compound  space group  system  method  result  observed
YSc$_3$  #194  -  DFT-r2SCAN  ρ 3.448 g/cc; avg. NN distance r$_{NN}$ 3.296 Å; cell parameter a 6.846 Å; unit-cell edge length c 5.311 Å; average nearest-neighbor distance at the 12-coordinate Sc site 3.362 Å  -
SiGe$_7$  #115  -  DFT-r2SCAN  ρ 4.963 g/cc; avg. NN distance r$_{NN}$ 2.437 Å; cell parameter a 3.990 Å; unit-cell edge length c 11.28 Å; average nearest-neighbor distance at the 4-coordinate Si site 2.417 Å  -
LuTaGe$_4$  #38  -  DFT-r2SCAN  ρ 9.922 g/cc; avg. NN distance r$_{NN}$ 2.662 Å; cell parameter a 3.752 Å; unit-cell parameter b 3.792 Å; unit-cell edge length c 15.21 Å; average nearest-neighbor distance at the 10-coordinate Ta site 2.824 Å  -
La$_4$SnGe$_3$  #8  -  DFT-r2SCAN  ρ 6.513 g/cc; avg. NN distance r$_{NN}$ 2.976 Å; cell parameter a 9.406 Å; unit-cell parameter b 8.412 Å; unit-cell edge length c 6.215 Å; interaxial angle β in the conventional cell 112.3 °  -
trinickel silicide  #194  -  DFT-r2SCAN  ρ 8.134 g/cc; avg. NN distance r$_{NN}$ 2.428 Å; cell parameter a 4.936 Å; unit-cell edge length c 3.950 Å; average nearest-neighbor distance at the 12-coordinate Si site 2.448 Å  Ni3Si (Pm-3m): density = 7.91 g/cm³ (X-ray)
Cs2Ag2Cd2Te3Se  C2  -  DFT-r2SCAN  ρ 5.844 g/cc; avg. NN distance r$_{NN}$ 3.024 Å; cell parameter a 6.480 Å; unit-cell parameter b 15.79 Å; unit-cell edge length c 6.487 Å; interaxial angle β in the conventional cell 90.48 °  -
Ga$_6$PNSb$_4$  #21  -  DFT-r2SCAN  ρ 5.536 g/cc; avg. NN distance r$_{NN}$ 2.372 Å; cell parameter a 5.762 Å; unit-cell parameter b 17.17 Å; unit-cell edge length c 5.763 Å; average distance from N to its 4 nearest neighbors 2.080 Å  -
In$_2$PAs  #156  -  DFT-HSE06  ρ 5.148 g/cc; avg. NN distance r$_{NN}$ 2.585 Å; cell parameter a 4.238 Å; unit-cell edge length c 20.87 Å; average nearest-neighbor distance at the 4-coordinate In site 2.600 Å  -
Sn2SSe3  C2  -  DFT-r2SCAN  ρ 4.425 g/cc; avg. NN distance r$_{NN}$ 2.483 Å; cell parameter a 11.88 Å; unit-cell parameter b 6.108 Å; unit-cell edge length c 6.019 Å; interaxial angle β in the conventional cell 119.5 °  -
L12 Pt$_3$Sn  -  under biaxial strain of +2% in the (001) plane  DFT-r2SCAN  ρ 17.67 g/cc; avg. NN distance r$_{NN}$ 2.840 Å; minimum first-shell coordination distance d$_{min}$ of Pt 2.840 Å; largest Pt–ligand distance in the first coordination shell 2.903 Å; ε$_{zz}$ (z normal to the (001) plane) -2.505 %  -
BaGeAs$_2$O$_8$  #12  -  DFT-HSE06  ρ 4.756 g/cc; avg. NN distance r$_{NN}$ 1.786 Å; cell parameter a 8.183 Å; unit-cell parameter b 5.327 Å; unit-cell edge length c 7.836 Å; interaxial angle β in the conventional cell 94.28 °  -
CaMg$_2$NP  #123  -  DFT-r2SCAN  ρ 2.684 g/cc; avg. NN distance r$_{NN}$ 2.319 Å; cell parameter a 4.181 Å; unit-cell edge length c 4.730 Å; average nearest-neighbor distance at the 12-coordinate P site 3.090 Å  -